formula, space group, experimental value, method, ΔE_f [eV atom⁻¹]
orthorhombic Ag3Au2SbTe4, "Cmc21, #36", -, r2SCAN+rVV10, -0.01
orthorhombic V2O4F, "Pmmn, #59", -, r²SCAN, -2.62
cubic barium disilicide, -, BaSi2 (Pnma): formation enthalpy = -36.6 kcal/mol (298 K), PBE, -0.37
hexagonal CaNi2Zn3 intermetallic, "P6/mmm, #191", -, r²SCAN, -0.31
orthorhombic LiCaAs (lithium calcium arsenide), "Pnma, #62", -, r²SCAN, -1.23
TaVW4Al2, P-4m2, -, r²SCAN, -0.15
trigonal PbCdOF2, "P3m1, #156", -, r²SCAN, -1.91
monoclinic Te6ICl2, "Cm, #8", -, r2SCAN+rVV10, -0.23
SrBiO2Cl, Cmmm, -, r2SCAN+rVV10, -2.26
hollandite TiO2, I4/m, "TiO2 (rutile, P42/mnm): formation enthalpy = -944.6 kJ/mol, or -3.2633 eV/atom (298 K)", r2SCANh, -3.30
Cs2CuSbCl6, Fm-3m, -, r²SCAN, -1.49
rhombohedral ordered K0.5Na0.5NiF3, "R32, #155", -, r2SCAN+rVV10, -2.61
CuF2, P42/n, "CuF2 (monoclinic, P21/c): formation enthalpy = -538.9 kJ/mol, or -1.862 eV/atom (298 K)", r2SCAN+D4, -1.81
tetragonal K2MgH4 (potassium magnesium hydride), "I4/mmm, #139", -, r²SCAN, -0.17
tetragonal BaMg2AgIn intermetallic, "I4mm, #107", -, r²SCAN, -0.29
Sn2BrF3, Cmcm, -, r2SCAN+rVV10, -2.05
orthorhombic HfMoSi (hafnium molybdenum silicide), "Pnma, #62", -, r²SCAN, -0.74
NiCuBe2, Fm-3m, -, r²SCAN, -0.26
NaCa7, Im-3m, -, r²SCAN, 0.04
tetragonal Li2GaVO4 (lithium gallium vanadium oxide), "I-4m2, #119", -, r²SCAN, -2.32
tetragonal Mg2VO4 (magnesium vanadium oxide), "I41/amd, #141", -, r2SCAN+U, -2.79
tetragonal SrN2 (strontium diazenide), "I4/mmm, #139", -, r²SCAN, -0.61
trigonal ScRh3Tl2 intermetallic, "P-3m1, #164", -, r²SCAN, -0.40
triclinic IrSBr5, "P-1, #2", -, r2SCAN+rVV10, -0.26
orthorhombic BaThO3 (barium thorate), "Pnma, #62", -, r²SCAN, -3.57
triclinic CaTi2O5 (calcium titanium oxide), "P-1, #2", -, r²SCAN, -3.26
cubic Zr6Fe8Co14Al intermetallic, "Fm-3m, #225", -, r²SCAN, -0.20
rhombohedral (PH3F)(BF4), "R3, #146", -, HSE06+D3, -1.88
cubic KF (potassium fluoride), "Pm-3m, #221", "KF (Fm-3m): formation enthalpy = -134.5 kcal/mol, or -2.916 eV/atom (298 K)", r²SCAN, -2.87
cubic LiPd7 intermetallic, "Fm-3m, #225", -, PBE, -0.17
hexagonal LuAgAl intermetallic, "P-62m, #189", -, r²SCAN, -0.36
hexagonal La2BiI (lanthanum bismuth iodide), "P63/mmc, #194", -, PBE, -1.05